crystal; system; functional; remark; result
bare Ru(0001) surface; "reaction Hf(NMe2)4 → C8H23HfN4* + H* (by C-H scission; Hf(NMe2)4 = tetrakis(dimethylamido)hafnium) at a full inhibitor layer of phenol (bound by phenol → C6H5O* + ½ H2; 2.5 per nm²), 1.57 nm² cell, gas at 10 Pa"; transition-state theory on rev-vdW-DF2//r²SCAN+rVV10; "not checked against measurements; with estimated vibrations"; "activation energy for reaction out of the adsorbed state from the Arrhenius equation at 250 °C 0.72 eV; lg(k/s⁻¹) for the reaction starting from the adsorbed state, 250 °C 1.7; log10 of the reverse rate constant in s⁻¹ at 250 °C 5.3; log10 of the reactive uptake coefficient at 250 °C -11.3"
a-HfO2 slab with 6.7 surface OH per nm²; bis(tert-butylimido)bis(dimethylamido)molybdenum adsorbed, 2.39 nm² cell; r²SCAN+rVV10; one patch of a glass that a learned potential made; "shortest distance from the molecule's N to the surface's Hf 2.47 Å; shortest distance from the molecule's Mo to the surface's O 2.32 Å; largest Mo-N bond stretch on adsorption 8 %; Bader net charge of the adsorbate 0.07 e"
methyl-functionalized amorphous SiO2 (model of SiOCH) with 2.8 Si-CH3/nm² and 1.4 OH/nm²; "tricarbonyl(trimethylenemethane)ruthenium adsorbed on a full inhibitor layer of 1,3-diisopropylimidazol-2-ylidene (bound by IiPr + H* → C9H17N2*; 0.7 per nm²), 1.45 nm² cell"; transition-state theory on r²SCAN+rVV10; "not checked against measurements; one patch of a glass that a learned potential made; the slab may have a lower form; with estimated vibrations"; log10 k_des (k_des in s⁻¹) for desorption of the intact molecule at 150 °C 12.3
clean TiN(100) surface; "reaction Ru(tmm)(CO)3 → Ru(tmm)(CO)2* + CO* (Ru(tmm)(CO)3 = tricarbonyl(trimethylenemethane)ruthenium) at a full inhibitor layer of isopropanol (bound by iPrOH → C3H7O* + ½ H2; 5.0 per nm²), less one molecule per cell,, 1.78 nm² cell"; optB88-vdW//r²SCAN+rVV10; "not checked against measurements; from a constrained structure, not a true saddle; its electronic state is in doubt; the top may be a constrained point on the way into the layer"; activation barrier relative to the adsorbed state 1.42 eV
bare W(110) surface; "H2O adsorbed on a full inhibitor layer of (diethylamino)trimethylsilane (bound by SiMe3(NEt2) → SiC7H18N* + ½ H2; 2.0 per nm²), 1.48 nm² cell"; transition-state theory on r²SCAN+rVV10; this method missed its lab check on layers' densities and losses; log10 k_des (k_des in s⁻¹) for desorption of the intact molecule at 150 °C 12.9
bare Cu(111) surface; "reaction [C3H3N2]* + Ru(tmm)(CO)3 → [C3H3N2]Ru(tmm)(CO)2* + CO (Ru(tmm)(CO)3 = tricarbonyl(trimethylenemethane)ruthenium) at a full inhibitor layer of imidazole (bound by imidazole → C3H3N2* + ½ H2; 6.1 per nm²), 1.48 nm² cell, gas at 10 Pa"; transition-state theory on rev-vdW-DF2//r²SCAN+rVV10; "not checked against measurements; from a constrained structure, not a true saddle; with estimated vibrations"; "activation energy for reaction out of the adsorbed state from the Arrhenius equation at 250 °C 3.09 eV; lg(k/s⁻¹) for the reaction starting from the adsorbed state, 250 °C -17.2; log10 of the reactive uptake coefficient at 250 °C -32.1"
amorphous Si3N4 with 4.3 NH2 and 4.3 NH per 100 Å² of surface; "reaction [C8H18O3P]* + Ru(tmm)(CO)3 → [C8H18O3P]Ru(tmm)(CO)2* + CO (Ru(tmm)(CO)3 = tricarbonyl(trimethylenemethane)ruthenium) at a full inhibitor layer of octylphosphonic acid (bound by OctPO3H2 + NH2* → PC8H18O3* + NH3; 4.3 per nm²), less one molecule per cell,, 1.16 nm² cell, gas at 10 Pa"; transition-state theory on ωB97M-V//r²SCAN+rVV10; "not checked against measurements; a lower path may exist; a structure isn't fully relaxed; energies may be too low, as the slab itself rearranged; from a constrained structure, not a true saddle; its edge-sharing tetrahedra may be unusually reactive; one patch of a glass that a learned potential made; the reference layer relaxed to a lower form; the slab has a lower form; with estimated vibrations"; "activation energy for reaction out of the adsorbed state from the Arrhenius equation at 250 °C 4.92 eV; lg(k/s⁻¹) for the reaction starting from the adsorbed state, 250 °C -33.9; log10 of the reactive uptake coefficient at 250 °C -45.0"
amorphous MoO3 with 4.1 OH per nm² (a model of molybdenum's native oxide); "tricarbonyl(trimethylenemethane)ruthenium adsorbed on a full inhibitor layer of bis(dimethylamino)dimethylsilane (bound by SiMe2(NMe2)2 + H* → SiC4H12N* + C2H7N; 2.0 per nm²), 1.46 nm² cell, gas at 10 Pa"; transition-state theory on rev-vdW-DF2//r²SCAN+rVV10; "not checked against measurements; one patch of a glass that a learned potential made; with estimated vibrations"; log10(equilibrium coverage) of the molecularly adsorbed species at 250 °C, as a fraction of sites and with reactions neglected -10.2